First-principles data

Calculations on Rb2Sn2SbBi (P3m1, No. 156) with r²SCAN yield an average volume per atom of 40.2 Å^3/atom.
With HSE, we obtain for IrF4 (Fdd2, No. 43) (P = 5 GPa) a magnetic moment of 0.20 Bohr magnetons per atom.
With DFT-LDA, we obtain for Mn6PtAl (Pm-3, No. 200) a magnetic moment of 2.01 Bohr magnetons per atom.
With vdW-DF, we obtain for Mg2Zn5O7 (Imm2, No. 44) (Imm2 atomic arrangement with 43% mixed pairs) an E_f of -2.14 eV per atom.